HSE06 predicts that a neutral C interstitial defect (C(i)) in rhombohedral Ca2NiRh3 (space group #166) (24-atom simulation cell) has an electronic DOS in a window of about ±0.4 eV centered on the Fermi energy of 0.405 states/eV per atom.
r2SCAN predicts that tetragonal BaNi2SbSn (space group #129) has a formation energy per atom of -0.50 eV atom⁻¹.
HSE06 gives the (101) face of tetragonal Ag2RuV (space group #129) (8.6 Å thick film) an electronic DOS in a window of about ±0.2 eV centered on the Fermi energy of 0.344 states/eV per atom.
PBEsol predicts that trigonal Cd6S9Se2TeZn6 (space group #157) has a formation energy per atom of -0.64 eV atom⁻¹.